{"formula": "Cu3Au-type CrPt3", "case": "Zn_Pt center, 1 of 24 replaced", "xc": "SevenNet-l3i5 (machine-learned potential)", "substitutional energy [eV]": 0.1}
{"formula": "BiGaO2S", "sg": "P4mm, no. 99", "case": "P_S center, 1 of 6 replaced", "xc": "SevenNet-0 (machine-learned potential)", "substitutional energy [eV]": 1.8}
{"formula": "L12 Fe3Pt", "sg": "Pm-3m, no. 221", "case": "W_Pt center, 1 of 8 replaced", "xc": "DFT-PBEsol", "substitutional energy [eV]": 0.8}
{"formula": "tantalum disilicide (TaSi2)", "sg": "P3_112, no. 151", "case": "Ti_Si center, 1 of 18 replaced", "xc": "SevenNet-l3i5 (machine-learned potential)", "substitutional energy [eV]": 0.4}
{"formula": "Sr3In11", "sg": "C2/m, no. 12", "case": "La_Sr center (12-fold site), 1 of 6 replaced", "xc": "DFT-HSE06", "substitutional energy [eV]": -0.4}
{"formula": "ordered InAs0.5Sb0.5", "sg": "P4/nmm, no. 129", "case": "S_As center, 1 of 8 replaced", "xc": "r2SCAN+D3(BJ)-ATM", "substitutional energy [eV]": -0.5}
{"formula": "Ba3Cu4P4", "sg": "P-3m1, no. 164", "case": "As_P center (3-fold site), 1 of 12 replaced", "xc": "SCAN+rVV10", "remark": "doubtful: it includes the strain energy of another functional's geometry", "substitutional energy [eV]": 0.1}
{"formula": "TaW3Mo4", "sg": "Pmmm", "case": "V substituting for Mo (next to 8 W), 1 in 16", "xc": "DFT-r2SCAN", "substitutional energy [eV]": -0.3}
{"formula": "Co2ZrSi2", "sg": "I4/mmm", "case": "Sr substituting for Zr, 1 in 5", "xc": "DFT-PBEsol", "substitutional energy [eV]": 2.2}
{"formula": "SnSb2Te4", "sg": "R-3m, no. 166", "case": "Cu_Sn center, 1 of 4 replaced", "xc": "PET-MAD-S 1.6 (machine-learned potential)", "remark": "doubtful: it includes the strain energy of another functional's geometry", "substitutional energy [eV]": 0.9}
{"formula": "BaLaPd2Ga2", "sg": "P-3m1", "case": "Au substituting for Pd, 1 in 8", "xc": "DFT-r2SCAN", "remark": "doubtful", "substitutional energy [eV]": 0.0}
{"formula": "Ag3Cu5", "sg": "P4mm, no. 99", "case": "Pd_Ag center (site 2 of 3), 1 of 12 replaced", "xc": "DFT-r2SCAN", "substitutional energy [eV]": -0.6}
{"formula": "CdZn3S2Te2", "sg": "P-4m2", "case": "As substituting for S, 1 in 8", "xc": "DFT-PBEsol", "substitutional energy [eV]": 1.9}
{"formula": "SrAg7Zn5", "sg": "C2, no. 5", "case": "Cd_Zn center (next to 6 Ag and 4 Zn), 1 of 10 replaced", "xc": "SevenNet-l3i5 (machine-learned potential)", "substitutional energy [eV]": 0.1}
{"formula": "ordered BeGeP0.5As1.5", "sg": "C2, no. 5", "case": "B_Ge center, 1 of 8 replaced", "xc": "DFT-HSE06", "remark": "doubtful: it includes the strain energy of another functional's geometry", "substitutional energy [eV]": 1.3}
{"formula": "SbSeCl", "sg": "R-3m", "case": "Sn substituting for Sb, 1 in 8", "xc": "PET-OMat-S+D3(BJ) (machine-learned potential)", "substitutional energy [eV]": -0.2}